Relaxed structures from a DFT study of Al on Cd's site at the Cd core of the 30° Shockley partial in CdTe (F-43m)

They can include metastable forms and reference structures, such as a clean host or a free molecule. Learned potentials proposed many of the starting structures, and made any amorphous part.

The defect in the dipole's cell (AlCd287Te288, charge +1), relaxed in r2SCAN:
576
Lattice="24.8616 -22.7179 1.0841 23.4425 22.7179 -1.3517 0 0 18.5481" pbc="T T T"
Cd 33.169 11.825 -0.651
Cd 17.09 11.793 -0.56
Te 27.869 7.078 -0.472
Cd 22.48 8.002 -0.467
Cd 30.533 8.033 -0.539
Te 22.472 10.846 -0.489
Te 30.505 10.865 -0.544
Cd 25.15 11.797 -0.486
Te 17.129 14.648 -0.543
Cd 19.822 15.577 -0.455
Cd 27.847 15.6 -0.482
Te 25.172 14.639 -0.442
Te 19.897 18.423 -0.355
Te 27.903 18.44 -0.38
Cd 22.586 19.386 -0.331
Cd 31.092 -3.33 0.067
Te 36.609 -4.172 0.166
Cd 36.6 -7.046 0.299
Cd 14.979 -3.348 0.334
Te 17.758 -8.056 0.357
Cd 12.4 -7.163 0.63
Te 12.362 -4.35 0.744
Cd 39.28 -3.243 0.681
Te 9.719 -8.07 0.764
Cd 7.135 -3.317 0.901
Te 47.635 -0.489 0.911
Cd 44.977 0.474 0.963
Te 7.28 -0.472 1.074
Te 39.321 -0.367 1.141
Cd 4.626 0.512 1.124
Te 4.891 3.34 1.351
Cd 7.591 4.284 1.375
Cd 39.855 4.273 1.43
Te 7.66 7.127 1.448
Te 39.892 7.098 1.453
Cd 10.365 8.031 1.543
Te 13.123 3.209 1.635
Te 37.163 3.323 1.618
Cd 34.528 8.091 1.631
Cd 13.069 11.84 1.621
Te 15.761 7.078 1.712
Te 34.525 10.91 1.657
Cd 15.772 4.231 1.774
Te 31.884 7.092 1.774
Cd 18.449 8.008 1.801
Cd 26.516 8.019 1.847
Te 18.445 10.857 1.763
Te 26.493 10.857 1.832
Cd 21.13 11.796 1.827
Cd 29.165 11.813 1.78
Te 29.172 14.649 1.831
Te 21.233 3.295 1.901
Te 29.296 3.293 1.932
Cd 23.913 4.233 1.935
Cd 31.948 4.262 1.88
Te 23.841 7.072 1.857
Te 21.161 14.641 1.865
Cd 23.843 15.594 1.881
Te 34.852 -0.431 1.952
Te 23.914 18.437 1.983
Cd 26.593 19.411 1.951
Te 18.751 -0.492 2.091
Te 26.836 -0.49 2.136
Cd 13.634 0.391 2.126
Cd 21.424 0.463 2.089
Cd 29.499 0.466 2.114
Cd 27.039 -3.322 2.336
Te 24.363 -4.259 2.35
Te 32.504 -4.22 2.401
Cd 18.99 -3.316 2.404
Cd 35.195 -3.279 2.448
Cd 24.4 -18.442 2.482
Cd 27.157 -14.649 2.519
Te 27.181 -11.807 2.525
Cd 29.865 -10.861 2.535
Te 21.773 -8.043 2.537
Te 29.859 -8.014 2.473
Cd 24.446 -7.097 2.469
Cd 32.546 -7.077 2.525
Al 37.19 0.768 2.467
Te 21.721 -19.414 2.566
Te 24.475 -15.605 2.552
Te 35.247 -11.83 2.604
Cd 21.803 -10.88 2.579
Te 37.949 -8.013 2.632
Te 16.353 -4.301 2.615
Cd 19.127 -14.665 2.662
Te 19.129 -11.833 2.689
Cd 16.414 -7.128 2.683
Cd 40.645 -7.106 2.848
Cd 13.769 -10.905 2.871
Te 13.755 -8.084 2.928
Te 40.711 -4.249 2.933
Cd 8.401 -7.113 3.095
Cd 11.092 -3.296 3.082
Cd 43.429 -3.344 3.053
Te 8.43 -4.281 3.206
Te 11.162 -0.477 3.274
Te 43.636 -0.507 3.263
Cd 40.971 0.396 3.42
Cd 8.559 0.572 3.388
Te 3.349 -0.466 3.467
Cd 0.676 0.482 3.509
Te 41.168 3.253 3.696
Te 8.952 3.37 3.697
Cd 38.579 8.085 3.778
Cd 11.704 4.25 3.862
Te 11.699 7.095 3.884
Te 35.894 7.189 3.933
Cd 35.939 4.385 4.008
Cd 14.397 8.012 4.023
Te 14.406 10.872 3.953
Cd 33.175 11.833 3.987
Te 17.208 3.31 4.108
Te 19.812 7.09 4.133
Cd 30.536 8.039 4.095
Te 22.477 10.862 4.149
Te 30.51 10.871 4.092
Cd 17.095 11.801 4.077
Te 17.125 14.653 4.087
Te 33.328 3.279 4.151
Cd 27.94 4.242 4.242
Cd 19.886 4.255 4.213
Te 27.87 7.078 4.163
Cd 22.496 8.022 4.174
Cd 25.155 11.81 4.152
Te 25.176 14.65 4.196
Cd 19.818 15.58 4.185
Cd 27.851 15.61 4.157
Te 25.273 3.294 4.264
Te 19.888 18.425 4.293
Te 27.911 18.451 4.261
Cd 22.578 19.386 4.308
Te 22.787 -0.479 4.429
Te 30.872 -0.49 4.431
Cd 33.544 0.43 4.397
Cd 25.461 0.462 4.431
Te 14.93 -0.504 4.548
Cd 17.548 0.509 4.459
Te 20.339 -4.257 4.729
Te 28.414 -4.253 4.663
Cd 23.005 -3.309 4.658
Cd 31.095 -3.318 4.706
Te 25.733 -19.399 4.791
Cd 28.419 -18.435 4.764
Te 28.501 -15.593 4.833
Cd 25.828 -10.872 4.841
Te 25.806 -8.031 4.789
Te 33.927 -8.008 4.847
Cd 28.486 -7.094 4.784
Te 36.656 -4.143 4.789
Cd 20.382 -18.461 4.889
Cd 23.136 -14.66 4.874
Cd 31.192 -14.649 4.859
Te 23.15 -11.821 4.892
Te 31.221 -11.8 4.854
Cd 33.916 -10.871 4.923
Cd 20.425 -7.092 4.852
Cd 36.603 -7.013 4.925
Cd 15.027 -3.306 4.931
Te 20.462 -15.625 4.963
Cd 17.798 -10.877 5.014
Te 17.762 -8.049 5
Cd 37.337 0.742 5.084
Te 15.124 -11.813 5.178
Cd 12.414 -7.146 5.255
Te 12.411 -4.324 5.346
Cd 39.389 -3.336 5.282
Te 9.732 -8.058 5.401
Cd 7.141 -3.296 5.537
Te 47.622 -0.489 5.543
Cd 44.954 0.466 5.608
Cd 12.472 0.397 5.689
Te 39.761 -0.558 5.79
Te 7.371 -0.458 5.757
Cd 4.695 0.499 5.802
Te 4.904 3.335 5.995
Cd 7.606 4.277 6.025
Cd 39.891 4.34 5.999
Te 7.666 7.121 6.101
Te 39.934 7.155 6.075
Te 13.016 3.206 6.17
Cd 10.377 8.006 6.228
Te 37.269 3.375 6.266
Te 15.73 7.009 6.347
Cd 34.538 8.092 6.262
Te 34.528 10.913 6.294
Cd 13.06 11.844 6.257
Cd 15.73 4.132 6.38
Cd 31.958 4.254 6.433
Te 31.893 7.089 6.4
Cd 18.409 7.979 6.44
Te 18.43 10.834 6.402
Cd 29.17 11.819 6.415
Te 21.246 3.301 6.547
Te 23.848 7.08 6.496
Cd 26.524 8.026 6.48
Te 26.497 10.864 6.468
Cd 21.114 11.78 6.467
Te 21.152 14.628 6.503
Te 29.178 14.656 6.467
Cd 23.833 15.586 6.519
Te 29.303 3.293 6.557
Cd 23.922 4.243 6.576
Te 23.903 18.429 6.62
Cd 26.581 19.4 6.588
Te 35.08 -0.381 6.665
Cd 29.5 0.463 6.728
Te 18.825 -0.497 6.793
Te 26.833 -0.485 6.757
Cd 21.483 0.475 6.763
Te 24.367 -4.251 6.98
Te 32.52 -4.221 7.023
Cd 18.988 -3.333 7.05
Cd 27.044 -3.315 6.969
Cd 35.186 -3.198 7.024
Cd 24.395 -18.444 7.111
Cd 27.154 -14.646 7.148
Te 29.863 -8.011 7.106
Cd 24.453 -7.089 7.103
Cd 32.551 -7.073 7.15
Te 21.719 -19.418 7.191
Te 24.474 -15.605 7.185
Te 27.181 -11.804 7.158
Cd 21.82 -10.861 7.214
Cd 29.865 -10.858 7.164
Te 21.778 -8.027 7.171
Cd 19.168 -14.636 7.291
Te 19.147 -11.809 7.324
Te 35.247 -11.847 7.254
Te 37.943 -8.012 7.26
Cd 16.412 -7.103 7.319
Te 16.34 -4.28 7.26
Cd 13.769 -10.888 7.505
Cd 40.652 -7.152 7.505
Te 13.752 -8.066 7.565
Te 40.722 -4.305 7.611
Cd 8.408 -7.104 7.73
Cd 11.126 -3.344 7.683
Cd 43.416 -3.347 7.705
Te 8.444 -4.271 7.839
Te 43.68 -0.511 7.958
Te 11.391 -0.559 8.058
Te 3.309 -0.474 8.08
Cd 0.646 0.488 8.136
Cd 8.706 0.502 8.111
Cd 41.061 0.527 8.062
Te 8.969 3.319 8.348
Te 41.201 3.341 8.311
Cd 38.583 8.084 8.394
Cd 11.733 4.101 8.534
Cd 35.885 4.362 8.523
Te 11.715 6.99 8.542
Te 35.901 7.175 8.567
Cd 14.383 7.995 8.648
Te 14.399 10.856 8.583
Cd 33.171 11.825 8.621
Te 17.147 3.277 8.747
Cd 30.54 8.031 8.718
Te 30.507 10.864 8.725
Cd 17.092 11.778 8.721
Te 17.131 14.63 8.745
Te 33.284 3.318 8.776
Cd 19.841 4.216 8.841
Te 19.794 7.062 8.764
Te 27.873 7.081 8.798
Cd 22.477 8.005 8.807
Te 22.469 10.849 8.786
Cd 25.148 11.801 8.788
Te 25.169 14.643 8.833
Cd 19.82 15.572 8.826
Cd 27.844 15.602 8.793
Cd 33.53 0.494 8.881
Te 25.285 3.297 8.899
Cd 27.95 4.248 8.865
Te 19.896 18.418 8.936
Te 27.9 18.442 8.896
Te 14.678 -0.601 9.029
Te 30.883 -0.489 9.048
Cd 17.359 0.457 9.026
Cd 22.585 19.382 8.953
Te 22.828 -0.484 9.086
Cd 25.493 0.467 9.071
Te 28.421 -4.247 9.296
Cd 23.015 -3.316 9.294
Cd 31.108 -3.322 9.319
Te 25.724 -19.395 9.425
Cd 28.41 -18.432 9.393
Te 25.81 -8.024 9.425
Cd 28.491 -7.09 9.416
Te 20.35 -4.26 9.371
Te 36.618 -4.156 9.401
Cd 20.436 -18.439 9.528
Te 28.49 -15.591 9.466
Cd 23.157 -14.648 9.513
Cd 31.175 -14.638 9.49
Te 23.16 -11.811 9.529
Te 31.214 -11.793 9.489
Cd 25.838 -10.865 9.479
Te 33.919 -8.002 9.482
Cd 20.428 -7.094 9.492
Te 20.482 -15.605 9.602
Cd 17.797 -10.875 9.647
Cd 33.907 -10.858 9.551
Te 17.762 -8.047 9.629
Cd 36.602 -7.027 9.557
Cd 14.978 -3.347 9.607
Te 15.122 -11.812 9.809
Cd 12.4 -7.162 9.903
Cd 39.325 -3.372 9.905
Te 9.72 -8.069 10.038
Te 12.362 -4.349 10.016
Cd 7.133 -3.316 10.177
Te 47.663 -0.495 10.207
Te 39.634 -0.514 10.327
Cd 45.009 0.47 10.282
Te 7.276 -0.472 10.351
Cd 4.62 0.511 10.404
Te 4.886 3.339 10.627
Cd 7.587 4.282 10.649
Cd 39.952 4.36 10.64
Te 7.657 7.126 10.721
Te 39.926 7.17 10.711
Cd 37.23 0.752 10.768
Cd 10.363 8.028 10.816
Te 13.122 3.209 10.909
Te 37.245 3.508 10.882
Cd 34.54 8.091 10.89
Te 34.528 10.911 10.93
Cd 13.065 11.837 10.89
Cd 15.771 4.231 11.048
Te 15.759 7.079 10.986
Te 31.89 7.103 11.039
Te 18.443 10.857 11.05
Cd 29.167 11.813 11.048
Cd 31.931 4.276 11.079
Te 23.841 7.073 11.129
Cd 18.448 8.008 11.08
Cd 26.516 8.02 11.114
Te 26.494 10.858 11.103
Cd 21.128 11.794 11.105
Te 21.159 14.64 11.147
Te 29.174 14.649 11.102
Te 21.232 3.297 11.173
Te 29.29 3.293 11.193
Cd 23.911 4.235 11.201
Cd 23.842 15.592 11.16
Cd 26.592 19.409 11.229
Te 34.831 -0.494 11.306
Cd 29.509 0.465 11.349
Te 23.913 18.435 11.267
Te 18.75 -0.49 11.364
Te 26.844 -0.487 11.398
Cd 13.634 0.39 11.399
Cd 21.424 0.465 11.359
Te 24.369 -4.252 11.622
Cd 27.046 -3.319 11.603
Te 29.852 -8.021 11.745
Cd 24.454 -7.089 11.74
Te 32.495 -4.243 11.664
Cd 18.991 -3.314 11.677
Cd 35.194 -3.338 11.695
Te 21.735 -19.414 11.842
Cd 24.412 -18.443 11.76
Te 24.48 -15.605 11.828
Cd 27.161 -14.651 11.793
Te 27.181 -11.809 11.798
Cd 29.864 -10.867 11.808
Te 21.78 -8.029 11.809
Cd 32.54 -7.098 11.793
Cd 19.168 -14.629 11.925
Te 35.244 -11.833 11.876
Cd 21.82 -10.863 11.85
Te 37.943 -8.015 11.895
Te 16.354 -4.298 11.888
Te 19.144 -11.803 11.961
Cd 16.415 -7.125 11.955
Cd 13.771 -10.901 12.141
Cd 40.644 -7.131 12.138
Te 13.756 -8.08 12.201
Te 40.7 -4.273 12.236
Cd 43.414 -3.355 12.336
Cd 8.404 -7.115 12.37
Cd 11.093 -3.297 12.356
Te 8.432 -4.283 12.479
Te 11.163 -0.477 12.548
Te 43.617 -0.51 12.573
Cd 40.991 0.505 12.655
Cd 8.56 0.572 12.662
Te 3.349 -0.467 12.752
Cd 0.676 0.48 12.813
Te 41.185 3.318 12.956
Te 8.952 3.37 12.97
Cd 38.586 8.088 13.043
Cd 11.704 4.251 13.136
Cd 35.851 4.395 13.206
Te 11.699 7.096 13.159
Te 35.895 7.196 13.213
Te 14.404 10.875 13.226
Cd 14.397 8.014 13.297
Cd 33.18 11.828 13.262
Te 17.209 3.31 13.382
Te 33.265 3.326 13.417
Te 19.814 7.088 13.41
Te 27.87 7.08 13.433
Cd 22.498 8.018 13.448
Cd 30.532 8.046 13.356
Te 22.48 10.859 13.424
Te 30.51 10.876 13.363
Cd 17.092 11.807 13.362
Cd 25.158 11.806 13.426
Te 17.119 14.662 13.388
Cd 27.855 15.607 13.43
Te 25.267 3.292 13.532
Cd 27.93 4.245 13.501
Cd 19.887 4.252 13.488
Te 25.18 14.647 13.471
Cd 19.815 15.581 13.465
Te 27.916 18.448 13.535
Cd 33.454 0.513 13.602
Te 19.878 18.429 13.579
Cd 22.573 19.386 13.589
Te 22.786 -0.481 13.698
Te 30.834 -0.501 13.697
Cd 17.549 0.508 13.733
Cd 25.459 0.46 13.691
Te 14.932 -0.505 13.821
Te 28.409 -4.256 13.936
Cd 23.005 -3.309 13.93
Cd 28.418 -18.438 14.043
Te 20.338 -4.256 14.003
Cd 31.094 -3.334 13.963
Te 25.731 -19.4 14.077
Te 28.498 -15.597 14.111
Cd 23.146 -14.654 14.149
Cd 31.19 -14.656 14.135
Te 31.216 -11.807 14.13
Cd 25.83 -10.872 14.115
Te 25.803 -8.031 14.063
Te 33.915 -8.023 14.123
Cd 20.425 -7.091 14.126
Cd 28.483 -7.097 14.056
Te 36.621 -4.181 14.069
Cd 20.427 -18.445 14.167
Te 20.469 -15.612 14.238
Te 23.152 -11.817 14.167
Cd 33.912 -10.885 14.198
Cd 36.598 -7.057 14.201
Cd 15.027 -3.307 14.206
Cd 17.797 -10.874 14.287
Te 17.761 -8.046 14.274
Te 15.122 -11.81 14.453
Cd 12.416 -7.148 14.531
Te 12.412 -4.326 14.62
Cd 39.331 -3.371 14.56
Te 9.735 -8.062 14.675
Cd 7.146 -3.297 14.81
Te 47.587 -0.487 14.834
Cd 44.915 0.464 14.927
Te 7.377 -0.459 15.032
Te 39.603 -0.507 14.969
Cd 12.474 0.397 14.962
Cd 4.704 0.498 15.08
Te 4.907 3.335 15.272
Cd 7.609 4.277 15.3
Cd 39.947 4.351 15.294
Te 13.017 3.207 15.443
Te 7.668 7.12 15.377
Te 39.923 7.16 15.354
Cd 37.202 0.744 15.48
Te 37.237 3.499 15.521
Cd 10.379 8.007 15.504
Cd 13.063 11.842 15.534
Te 15.73 7.01 15.621
Cd 34.541 8.084 15.555
Te 34.529 10.905 15.574
Cd 15.731 4.133 15.654
Cd 31.901 4.293 15.722
Te 31.882 7.115 15.676
Cd 18.41 7.978 15.716
Te 18.433 10.833 15.679
Te 26.499 10.86 15.742
Cd 21.118 11.778 15.741
Cd 29.171 11.816 15.69
Te 29.181 14.653 15.741
Te 21.248 3.298 15.821
Te 29.271 3.29 15.828
Te 23.85 7.076 15.77
Cd 26.525 8.023 15.754
Te 21.157 14.626 15.776
Cd 23.837 15.583 15.792
Te 34.806 -0.514 15.941
Cd 23.924 4.239 15.852
Te 23.909 18.426 15.892
Cd 26.586 19.398 15.86
Te 26.808 -0.493 16.027
Cd 21.485 0.471 16.037
Cd 29.467 0.461 16
Te 18.826 -0.498 16.067
Cd 27.039 -3.322 16.244
Te 24.362 -4.257 16.254
Te 32.476 -4.251 16.305
Cd 18.987 -3.335 16.325
Cd 24.391 -18.447 16.396
Cd 27.148 -14.653 16.426
Te 27.173 -11.812 16.435
Cd 29.857 -10.872 16.44
Te 21.774 -8.031 16.446
Te 29.845 -8.026 16.382
Cd 24.449 -7.094 16.378
Cd 32.533 -7.105 16.427
Cd 35.173 -3.361 16.352
Te 21.71 -19.421 16.487
Te 24.466 -15.609 16.465
Te 35.248 -11.846 16.531
Cd 21.817 -10.865 16.489
Te 37.943 -8.011 16.543
Te 16.339 -4.282 16.535
Cd 19.165 -14.634 16.566
Te 19.141 -11.81 16.599
Cd 16.411 -7.105 16.595
Cd 13.769 -10.893 16.785
Te 13.752 -8.071 16.842
Cd 40.635 -7.095 16.789
Te 40.67 -4.231 16.917
Cd 8.41 -7.106 17.003
Cd 11.128 -3.345 16.957
Cd 43.394 -3.341 16.98
Te 8.447 -4.272 17.113
Te 43.531 -0.494 17.237
Te 11.396 -0.56 17.331
Te 3.31 -0.476 17.352
Cd 0.649 0.487 17.406
Cd 8.712 0.503 17.386
Cd 40.879 0.51 17.373
Te 8.973 3.32 17.623
Te 41.153 3.32 17.621
Cd 38.579 8.067 17.694
Cd 11.736 4.103 17.808
Te 11.718 6.992 17.817
Cd 35.839 4.343 17.86
Te 35.895 7.153 17.863
Cd 14.386 7.998 17.923
Te 14.402 10.859 17.86
Te 17.148 3.276 18.021
Te 33.23 3.341 18.049
Te 19.797 7.058 18.037
Cd 19.843 4.213 18.116
Cd 33.429 0.536 18.207
Te 25.283 3.293 18.178
Cd 27.948 4.245 18.156
Te 14.68 -0.602 18.305
Te 30.817 -0.502 18.333
Cd 17.361 0.456 18.3
Te 22.825 -0.489 18.362
Cd 25.49 0.463 18.354
Te 20.347 -4.266 18.646
Te 28.407 -4.257 18.575
Cd 23.012 -3.321 18.57
Te 25.726 -19.397 18.704
Cd 28.412 -18.432 18.668
Te 28.489 -15.592 18.742
Te 25.801 -8.033 18.701
Cd 28.482 -7.099 18.697
Cd 20.402 -18.45 18.814
Cd 23.137 -14.659 18.791
Cd 31.175 -14.64 18.766
Te 23.148 -11.821 18.805
Te 31.212 -11.794 18.765
Cd 25.827 -10.874 18.756
Cd 33.904 -10.861 18.829
Te 33.913 -8.004 18.761
Cd 20.424 -7.101 18.769
Te 20.457 -15.616 18.881
Cd 17.792 -10.884 18.927
Te 15.118 -11.829 19.089
